Simulation summary

Formula  Space group  Case  Functional  Remark  Lowest principal value of the elastic dipole (positive if it expands the crystal) (charge +1, Fermi level at the valence band top) [eV]  Middle principal value of the elastic dipole (positive if it expands the crystal) (charge +1, Fermi level at the valence band top) [eV]  Highest principal value of the elastic dipole (positive if it expands the crystal) (charge +1, Fermi level at the valence band top) [eV]
HfO2  Pca21  La on Hf's site next to N on O's site, in its lowest form at each charge  DD-r²SCAN  the supercell may bias an open shell's anisotropy; not checked against measurements  17.7  23.1  26.7